crystal	symmetry	system	method	result
AgCl6Ir	C2, No. 5	-	r²SCAN+rVV10	theoretical layer band gap with spin-orbit coupling 0.06 eV
Li6AuCd5	Immm	197Au Mössbauer spectrum	DFT (r2SCAN)	quadrupole splitting (Au) 0.15 mm/s
Cd4Se3Te	R3m, No. 160	-	r²SCAN+rVV10	rms displacement along one axis at 298 K (Cd) 0.159 Å; rms displacement along one axis at 298 K (Te) 0.152 Å; rms displacement along one axis at 298 K (Se) 0.136 Å
CaMgAu2Zn2	P-3m1	-	DFT (r2SCAN)	field gradient Vzz (Au) 22.2 ×10²¹ V/m²; field gradient's asymmetry (Au) 0.00; quadrupole coupling size (Au) 293 MHz; highest NQR line (Au) 147 MHz